{"formula": "ordered W0.4Mo0.6S1.2Se0.8", "sg": "Cm", "xc": "r2SCAN+D3(BJ)", "mean distance from Mo to its 6 nearest neighbours [Å]": 2.465}
{"formula": "TaVMo", "sg": "Imma", "xc": "r2SCAN", "mean distance from Mo to its 6 nearest neighbours [Å]": 2.565}